Calculations on ZnGeF₆ in #148 with r²SCAN yield a mean Zn Bader volume of 8.4 Å³, a mean Ge Bader volume of 5.4 Å³ and a mean F Bader volume of 13.4 Å³.
Calculations on anti-Ruddlesden-Popper Ba₄Bi₂O with r²SCAN+rVV10 yield a mean Ba Bader volume of 29.8 Å³, a mean Bi Bader volume of 60.8 Å³ and a mean O Bader volume of 17.5 Å³.